First-principles data

compound & system & functional & centre-to-ligand V–S distance [Å] & angle between two V–S bonds [deg] \\
\hline
gaseous V(SH)2⁺ & triplet, cation of: bis(sulfanyl)vanadium & ωB97X-D3(BJ) & 2.176 & 114 \\